Simulation summary

- a-In-Zn-O (cation ratio In:Zn = 1:1), O atom (bonded to 2 In and 1 Zn; 3.00 Å from the defect) at interstitial H (charge -1; as H on metal; nearest metals In at 1.8 Å, In at 2.7 Å, Zn at 2.9 Å, In at 2.9 Å and Zn at 3.5 Å): LAK on r2SCAN geometries (remark: such values missed their lab check; a learned potential made the glass; the structure isn't a minimum in HSE06; usually not the lowest form at this charge) NQCC C_Q for ¹⁷O -4.74 MHz
- 2H-aluminum nitride, pair made of Li at the Al position and Mg at the Al position (Li<sub>Al</sub>–Mg<sub>Al</sub>), charge -1, spin 1, about Cs symmetry, nucleus: Al with 4 N at 1.87 to 1.91 Å, 5.0 Å from the atom with the most spin: HSE06 hybrid DFT (remark: the isotropic part lacks core polarization) isotropic hyperfine parameter a for ²⁷Al -11.9 MHz, axial part b of the aluminum-27 hyperfine interaction (A∥ = A<sub>iso</sub> + 2b) 0.62 MHz
- NiCl2 adsorbed on Ni-terminated δ-Ni2Si(100) (axes b < a < c) precovered with 22.9 Ni per nm², 1.05 nm² cell: rev-vdW-DF2 (remark: this method missed its lab check on clean surfaces; a bond is so stretched that an adsorbate may be little more than its pieces; an adsorbed state may be short-lived; it may split as it lands) E<sub>ad</sub> (negative = bound) -4.22 eV, adsorption energy relative to that on the clean surface (positive = destabilized) -0.34 eV
- amorphous In-Zn oxide (In:Zn = 5:1), O atom (bonded to 4 In; 3.58 Å from the defect) at interstitial H (charge -1; as a hydroxyl; nearest metals In at 2.6 Å, In at 3.0 Å, In at 3.0 Å, In at 3.3 Å and In at 3.3 Å): r2SCAN meta-GGA (remark: such values missed their lab check; a learned potential made the glass; the structure isn't a minimum in HSE06; it may ionize in a larger cell; metals trap two of the electrons, and in HSE06 such forms are almost never as stable as charge +1; includes a lasting rearrangement of the glass) NQCC C_Q for ¹⁷O 2.01 MHz, η (EFG) 0.61
- Pd interstitial inside the layer of free-standing monolayer 2H-MoSe<sub>2</sub>: r2SCAN+rVV10 (remark: the same atoms are lower as another defect; such values missed their lab check) ε(0/−) − E<sub>v</sub> 1.42 eV, E<sub>c</sub> − ε(0/−) 0.15 eV, ε(0/-1) − E<sub>vac</sub> -4.16 eV, ε(−/2−) − E<sub>v</sub> 2.12 eV, E<sub>c</sub> − ε(−/2−) -0.55 eV, ε(-1/-2) − E<sub>vac</sub> -3.46 eV
- polar o-HfO<sub>2</sub> co-doped on the cation sublattice with Si (3.12%) and Ce (3.12%), stress-free, one quasi-random Hf30SiCeO64 cell, uniform polarization reversal with the polar and spacer layers swapping roles: r2SCAN+rVV10 (remark: this method missed its lab check; another path to the same state is lower; real films switch at far lower fields) intrinsic switching field from the maximum slope of the energy path, forward 13.1 MV/cm, E<sub>c</sub>,int from the path's maximum slope, backward direction 13.3 MV/cm
- A-type lanthanum(III) oxide, pair made of Ge at the La position and Zr at the La position (Ge<sub>La</sub>–Zr<sub>La</sub>), charge +2: r2SCAN meta-GGA (remark: such values missed their lab check) initial-state O 1s core-level binding-energy shift relative to the perfect crystal, averaged over 2 atoms 4.4 Å from the defect center -0.20 eV, O 1s initial-state CLS (binding-energy scale, perfect-crystal reference) of one atom at a distance of 5.2 Å from the defect centre -0.21 eV
- a-Ga-Zn-O (cation ratio Ga:Zn = 1:1), H atom (neighbours Zn at 1.59 Å (which has 3 O), Zn at 1.79 Å (4 O); nearest O at 2.40 and 2.75 Å) at interstitial H (charge -1; as H on metal; nearest metals Zn at 1.6 Å, Zn at 1.8 Å, Ga at 3.1 Å, Ga at 3.1 Å and Zn at 3.3 Å): LAK on r2SCAN geometries (remark: such values missed their lab check, which had only other elements; a learned potential made the glass; usually not the lowest form at this charge) ²H QCC (C_Q) 0.064 MHz, η (EFG) 0.47